{"formula": "near-interface Si dangling bond with three O neighbours in SiO2/Si(001) (model 2)", "case": "2.6 Å into the amorphous SiO2 from interface 1, total charge 0, reaction: Si-Cl + H2O → Si-OH + HCl", "xc": "r2SCAN+rVV10", "remark": "one path at one site in one model; not checked against measurements", "EIS − [E(neutral passivated site) + E(H2O, gas)] [eV]": -0.53, "ETS − [E(neutral passivated site) + E(H2O, gas)] [eV]": 0.61, "ΔE of the final state (reference: passivated site alone at q = 0 and free H2O) [eV]": -0.93}